Calculated properties

Task: estimate the LDA result for a van der Waals bilayer of MoSSe in AbA BcB registry with the S sides of its two S-Mo-Se layers facing each other (strain: -2% biaxial, stacking order: bottom → top, anions: uppercase) (remark: not checked against measurements).
Answer: valence-band maximum (VBM) vs. vacuum above the slab -4.915 eV and E_CBM − E_vac (top side) -4.046 eV

Q: What does rev-vdW-DF2 give for the band of the antisymmetric Ge-H stretch of GeH3 bonded to Ge (4 modes per cell) at the reacting site after the step Ge2H6(g) → GeH3* + GeH3* (at the two atoms of one dimer (bare Ge and bare Ge)) on Ge(001)-(2×1):H surface (termination intact outside the sites involved) (supercell cross-section 2.6 nm²) (remark: not checked against measurements; the product may have lower forms)?
A: The IR intensity per cell with the field normal to the surface is 16 km/mol.